Computed values

Q: What does LAK on r²SCAN geometries give for an O atom (bonded to 3 Ga; 3.41 Å from the defect) at interstitial H (charge -1; as a hydroxyl; nearest metals Ga at 2.4 Å, Zn at 2.5 Å, Ga at 2.7 Å, Zn at 2.8 Å and Ga at 2.9 Å) in amorphous Ga-Zn oxide (Ga:Zn = 2:1) (remark: such values missed their lab check; a learned potential made the glass; metals trap two of the electrons; includes a lasting rearrangement of the glass)?
A: The ¹⁷O quadrupolar coupling constant C_Q is 4.80 MHz.

Task: estimate the HSE06 on r²SCAN geometries result for an O atom (neighbours Ga at 1.91 Å (which has 4 O), Zn at 2.02 Å (4 O), Zn at 2.15 Å (4 O), In at 2.18 Å (5 O); 2.38 Å from the defect) at an O vacancy (charge +2; the missing O was bonded to 1 In, 1 Ga and 2 Zn; nearest metals Ga at 2.1 Å, Zn at 2.4 Å, In at 2.6 Å, Zn at 2.8 Å and In at 3.1 Å) in amorphous oxide with a metal composition of In:Ga:Zn = 2:1:2 (remark: such values missed their lab check; a learned potential made the glass; includes a lasting rearrangement of the glass).
Answer: ¹⁷O quadrupolar coupling constant C_Q -2.03 MHz and η_Q 0.89

Q: What does r2SCAN give for an O atom (bonded to 2 In and 1 Ga; 3.57 Å from the defect) at an O vacancy (charge +2; the missing O was bonded to 3 In and 1 Ga; nearest metals In at 2.0 Å, In at 2.1 Å, Ga at 2.3 Å, In at 2.5 Å and Ga at 3.3 Å) in amorphous indium gallium oxide with an atomic In:Ga ratio of 1:1 (remark: such values missed their lab check; a learned potential made the glass; the sign means little, as η is near 1)?
A: The ¹⁷O quadrupolar coupling constant C_Q is 4.10 MHz and the η_Q is 0.94.

Task: estimate the LAK on r²SCAN geometries result for an O atom (bonded to 2 Ga and 1 Zn at 1.85 to 1.98 Å) in amorphous oxide with a metal composition of In:Ga:Zn = 4:1:1 (defect-free, quenched sample 5) (remark: such values missed their lab check; a learned potential made the glass).
Answer: ¹⁷O quadrupolar coupling constant C_Q 5.35 MHz

Task: estimate the LAK on r²SCAN geometries result for an O atom (bonded to 1 In and 3 Zn; 3.87 Å from the defect) at an O vacancy holding one H (charge -1; as H on metal; the missing O was bonded to 1 In and 3 Zn; nearest metals Zn at 2.2 Å, Zn at 2.2 Å, Zn at 2.2 Å, In at 2.3 Å and Zn at 2.7 Å) in amorphous indium zinc oxide with an atomic In:Zn ratio of 1:1 (remark: such values missed their lab check; a learned potential made the glass; it may ionize in a larger cell; metals trap two of the electrons, and in HSE06 such forms are almost never as stable as charge +1).
Answer: ¹⁷O quadrupolar coupling constant C_Q 1.73 MHz

Task: estimate the LAK on r²SCAN geometries result for an O atom (bonded to 3 In at 2.04 to 2.09 Å) (the lower in coupling of 2 such) in amorphous indium zinc oxide with an atomic In:Zn ratio of 2:1 (defect-free, quenched sample 3) (remark: such values missed their lab check; a learned potential made the glass).
Answer: ¹⁷O quadrupolar coupling constant C_Q 4.63 MHz

Task: estimate the LAK on r²SCAN geometries result for an O atom (bonded to 3 In and 1 Zn; 3.06 Å from the defect) at interstitial H (charge -1; as H on metal; nearest metals In at 1.8 Å, In at 2.1 Å, In at 2.8 Å, In at 3.1 Å and In at 3.2 Å) in amorphous In-Zn oxide (In:Zn = 5:1) (remark: such values missed their lab check; a learned potential made the glass; usually not the lowest form at this charge).
Answer: ¹⁷O quadrupolar coupling constant C_Q 2.21 MHz

Q: What does r2SCAN give for an O atom (bonded to 1 Ga and 3 Zn; 3.27 Å from the defect) at interstitial H (charge -1; as a hydroxyl; nearest metals Zn at 2.4 Å, Zn at 2.4 Å, Ga at 2.5 Å, Zn at 2.9 Å and Zn at 3.1 Å) in amorphous gallium zinc oxide with an atomic Ga:Zn ratio of 1:2 (remark: such values missed their lab check; a learned potential made the glass; metals trap two of the electrons, and in HSE06 such forms are almost never as stable as charge +1; includes a lasting rearrangement of the glass)?
A: The ¹⁷O quadrupolar coupling constant C_Q is -2.91 MHz and the η_Q is 0.37.

Q: What does r2SCAN give for an O atom (bonded to 1 In and 3 Zn; 3.16 Å from the defect) at an O vacancy holding one H (charge +1; as H on metal; the missing O was bonded to 2 In and 2 Zn; nearest metals Zn at 1.9 Å, Zn at 2.2 Å, In at 2.4 Å, In at 2.4 Å and Zn at 3.1 Å) in amorphous indium zinc oxide with an atomic In:Zn ratio of 1:3 (remark: such values missed their lab check; a learned potential made the glass)?
A: The ¹⁷O quadrupolar coupling constant C_Q is 2.33 MHz and the η_Q is 0.85.

Task: estimate the LAK on r²SCAN geometries result for an O atom (bonded to 1 In, 1 Ga and 1 Zn; 2.40 Å from the defect) at an O vacancy (charge +2; the missing O was bonded to 2 In and 1 Ga; nearest metals Ga at 2.1 Å, In at 2.2 Å, In at 2.3 Å, In at 3.1 Å and Zn at 3.4 Å) in amorphous oxide with a metal composition of In:Ga:Zn = 3:1:1 (remark: such values missed their lab check; a learned potential made the glass).
Answer: ¹⁷O quadrupolar coupling constant C_Q 5.12 MHz

Task: estimate the LAK on r²SCAN geometries result for an O atom (bonded to 3 In and 1 Zn; to 3 In and 1 Ga without the defect; 2.69 Å from the defect) at an O vacancy holding one H (charge +1; as H on metal; the missing O was bonded to 1 In, 2 Ga and 1 Zn; nearest metals Ga at 1.8 Å, Zn at 1.8 Å, In at 2.2 Å, Ga at 2.9 Å and In at 3.7 Å) in amorphous oxide with a metal composition of In:Ga:Zn = 2:1:1 (remark: such values missed their lab check; a learned potential made the glass).
Answer: ¹⁷O quadrupolar coupling constant C_Q 2.67 MHz

Task: estimate the HSE06 on r²SCAN geometries result for an O atom (bonded to 2 Ga and 1 Zn; 3.58 Å from the defect) at interstitial H (charge -1; as H on metal; nearest metals Ga at 1.7 Å, In at 1.9 Å, Zn at 2.8 Å, Zn at 2.9 Å and Zn at 3.2 Å) in amorphous oxide with a metal composition of In:Ga:Zn = 1:1:2 (remark: such values missed their lab check; a learned potential made the glass; usually not the lowest form at this charge).
Answer: ¹⁷O quadrupolar coupling constant C_Q 5.73 MHz

Task: estimate the r2SCAN result for an O atom (neighbours Ga at 1.84 Å (which has 4 O), In at 2.02 Å (6 O), In at 2.10 Å (6 O); 2.98 Å from the defect) at an O vacancy (charge 0; the missing O was bonded to 2 Ga and 1 Zn; nearest metals Ga at 1.5 Å, Ga at 1.7 Å, Zn at 2.1 Å, Ga at 3.2 Å and In at 3.5 Å) in amorphous oxide with a metal composition of In:Ga:Zn = 10:1:1 (remark: such values missed their lab check; a learned potential made the glass; it may ionize in a larger cell).
Answer: ¹⁷O quadrupolar coupling constant C_Q 5.11 MHz and η_Q 0.67

Task: estimate the r²SCAN with semicore states result for an O atom (bonded to 3 Ga at 1.85 to 1.89 Å) (the highest in coupling of 4 such) in amorphous gallium zinc oxide with an atomic Ga:Zn ratio of 5:1 (defect-free, quenched sample 8) (remark: such values missed their lab check; a learned potential made the glass).
Answer: ¹⁷O quadrupolar coupling constant C_Q 5.83 MHz

Task: estimate the r²SCAN with semicore states result for an O atom (bonded to 1 In and 2 Ga at 1.82 to 2.11 Å) in amorphous In-Ga oxide (In:Ga = 1:2) (defect-free, quenched sample 7) (remark: such values missed their lab check; a learned potential made the glass).
Answer: ¹⁷O quadrupolar coupling constant C_Q 6.02 MHz

Q: What does r2SCAN give for an O atom (bonded to 2 Ga and 2 Zn; to 2 Ga and 1 Zn without the defect; 2.80 Å from the defect) at an O vacancy with one H 3.8 Å away (charge -1; as H on metal; the missing O was bonded to 1 In, 1 Ga and 2 Zn; the metals nearest to the vacant site are Zn at 1.6 Å, In at 1.6 Å, Zn at 2.1 Å, Zn at 2.4 Å and Ga at 2.9 Å) in amorphous oxide with a metal composition of In:Ga:Zn = 1:1:4 (remark: such values missed their lab check; a learned potential made the glass; it may ionize in a larger cell; metals trap two of the electrons, and in HSE06 such forms are almost never as stable as charge +1)?
A: The ¹⁷O quadrupolar coupling constant C_Q is 3.31 MHz and the η_Q is 0.18.

Task: estimate the HSE06 on r²SCAN geometries result for an O atom (bonded to 3 In and 1 Zn; 3.80 Å from the defect) at an O vacancy holding one H (charge +1; as H on metal; the missing O was bonded to 4 Zn; nearest metals Zn at 1.8 Å, Zn at 1.8 Å, Zn at 2.0 Å, Zn at 2.4 Å and Zn at 3.1 Å) in amorphous In-Zn oxide (In:Zn = 1:2) (remark: such values missed their lab check; a learned potential made the glass).
Answer: ¹⁷O quadrupolar coupling constant C_Q 2.96 MHz

Q: What does r2SCAN give for an O atom (bonded to 1 Ga and 2 Zn; 3.81 Å from the defect) at an O vacancy holding one H (charge +1; as H on metal; the missing O was bonded to 2 Ga and 1 Zn; nearest metals Ga at 1.5 Å, Ga at 2.1 Å, Zn at 2.3 Å, Ga at 3.3 Å and Ga at 3.4 Å) in amorphous gallium zinc oxide with an atomic Ga:Zn ratio of 1:1 (remark: such values missed their lab check; a learned potential made the glass)?
A: The ¹⁷O quadrupolar coupling constant C_Q is 4.84 MHz and the η_Q is 0.36.

Task: estimate the LAK on r²SCAN geometries result for an O atom (bonded to 2 In and 2 Zn; 2.55 Å from the defect) at interstitial H (charge -1; as a hydroxyl; nearest metals Ga at 2.4 Å, Zn at 2.5 Å, In at 2.6 Å, Zn at 2.8 Å and Zn at 2.8 Å) in amorphous oxide with a metal composition of In:Ga:Zn = 1:3:2 (remark: such values missed their lab check; a learned potential made the glass; metals trap two of the electrons, and in HSE06 such forms are almost never as stable as charge +1).
Answer: ¹⁷O quadrupolar coupling constant C_Q -1.39 MHz

Q: What does r2SCAN give for an O atom (bonded to 3 In; 3.97 Å from the defect) at interstitial H (charge +1; as a hydroxyl; nearest metals In at 2.6 Å, In at 2.6 Å, In at 2.6 Å, In at 2.7 Å and In at 2.8 Å) in amorphous In₂O₃ (remark: such values missed their lab check; a learned potential made the glass; the sign means little, as η is near 1)?
A: The ¹⁷O quadrupolar coupling constant C_Q is 3.48 MHz and the η_Q is 0.94.

Task: estimate the LAK on r²SCAN geometries result for an O atom (bonded to 3 In and 1 Ga; 3.93 Å from the defect) at an O vacancy holding two H (charge 0; as two H on metals; the missing O was bonded to 3 In and 1 Ga; nearest metals In at 2.1 Å, Ga at 2.2 Å, In at 2.3 Å, In at 2.4 Å and In at 3.3 Å) in amorphous indium gallium oxide with an atomic In:Ga ratio of 3:1 (remark: such values missed their lab check; a learned potential made the glass).
Answer: ¹⁷O quadrupolar coupling constant C_Q -3.29 MHz

Q: What does r2SCAN give for an O atom (bonded to 3 In and 1 Ga; 2.56 Å from the defect) at an O vacancy (charge 0; the missing O was bonded to 4 In; nearest metals In at 1.8 Å, In at 1.9 Å, In at 2.4 Å, In at 2.5 Å and Ga at 3.5 Å) in amorphous indium gallium oxide with an atomic In:Ga ratio of 2:1 (remark: such values missed their lab check; a learned potential made the glass)?
A: The ¹⁷O quadrupolar coupling constant C_Q is 2.47 MHz and the η_Q is 0.15.

Task: estimate the HSE06 on r²SCAN geometries result for an O atom (bonded to 1 Ga and 3 Zn; 2.63 Å from the defect) at an O vacancy holding one H (charge -1; as H on metal; the missing O was bonded to 5 Zn; nearest metals Zn at 2.0 Å, Zn at 2.0 Å, Zn at 2.2 Å, Zn at 2.4 Å and Zn at 2.5 Å) in amorphous gallium zinc oxide with an atomic Ga:Zn ratio of 1:5 (remark: such values missed their lab check; a learned potential made the glass; it may ionize in a larger cell; metals trap two of the electrons, and in HSE06 such forms are almost never as stable as charge +1).
Answer: ¹⁷O quadrupolar coupling constant C_Q -3.14 MHz

Q: What does r²SCAN with semicore states give for an O atom (bonded to 1 In, 1 Ga and 1 Zn at 1.81 to 2.13 Å) in amorphous oxide with a metal composition of In:Ga:Zn = 2:3:1 (defect-free, quenched sample 7) (remark: such values missed their lab check; a learned potential made the glass)?
A: The ¹⁷O quadrupolar coupling constant C_Q is 5.43 MHz.